Calculated properties

crystal	space group	method	net magnetisation (Pm-4f moments not included) [μB per formula unit]	magnetisation without the promethium 4f contribution [T]
Na2CePmS4	P2/m	r2SCAN	1	0.060